First-principles data

1. C3H9NOSi (space group P21/c): r²SCAN+rVV10 hole mass (at 8° from c) 4.5 m_e, hole mass (along b) 8.5 m_e, hole mass (at 8° from the normal to the bc plane) 14 m_e
2. Sr₄PtO₆ (space group R-3c, no. 167): DFT (r2SCAN) bulk over shear modulus 1.92, longitudinal sound speed 5.23 km/s, transverse sound speed 2.90 km/s, mean sound speed 3.23 km/s, Debye temperature 391 K, minimum lattice thermal conductivity 1.0 W/(m K)